Q: What does r²SCAN+U shifted to the HSE06 gap give for the calcium iron niobium oxide Ca₂FeNb₂O₈ (C2/c)?
A: The zero-frequency electronic refractive index is 2.13, the high-frequency relative permittivity is 4.53, the 589 nm refractive index is 2.20, the static electronic birefringence is 0.060, the birefringence value (Δn) at λ = 589 nm is 0.061 and the Abbe number (νd) is 20.

Task: estimate the r²SCAN+rVV10 shifted to the HSE06 gap result for CsNa2TlI4 (P2/m).
Answer: zero-frequency electronic refractive index 1.95, high-frequency relative permittivity 3.81, 589 nm refractive index 2.03, static electronic birefringence 0.063, birefringence value (Δn) at λ = 589 nm 0.078 and Abbe number (νd) 17

Task: estimate the r²SCAN shifted to the HSE06 gap result for the calcium lanthanum protactinium oxide Ca₂LaPaO₆ (R3).
Answer: zero-frequency electronic refractive index 1.90, high-frequency relative permittivity 3.61, 589 nm refractive index 1.93, static electronic birefringence 0.017, birefringence value (Δn) at λ = 589 nm 0.017 and Abbe number (νd) 42

Q: What does r²SCAN+U+rVV10 shifted to the HSE06 gap give for the cobalt technetium chloride CoTcCl₆ (C2/m)?
A: The zero-frequency electronic refractive index is 2.03, the high-frequency relative permittivity is 4.14, the 589 nm refractive index is 2.13, the static electronic birefringence is 0.144, the birefringence value (Δn) at λ = 589 nm is 0.173 and the Abbe number (νd) is 12.